DFT results

a shorted capacitor of polar (Pca21) Hf0.5Zr0.5O2 (001) between W(110) electrodes, 8 cation planes thick, ordered alloy, bcc W strained to fit the film, abrupt single-domain model, polarization counted from cubic fluorite, with Ti in place of all the outermost cations at its top interface, polarized toward the top interface, at the interface that the polarization points toward | r²SCAN+rVV10 (remark: not checked against measurements; the film reconstructed here) | areal density of O(film)–W(electrode) contacts 12.6 per nm² | length of the shortest contact between oxygen in the film and tungsten in the electrode 2.03 Å | mean interfacial bond length between film O and electrode W 2.13 Å | areal density of Ti(film)–W(electrode) contacts 29.0 per nm² | length of the shortest contact between titanium in the film and tungsten in the electrode 2.63 Å | mean interfacial bond length between film Ti and electrode W 3.14 Å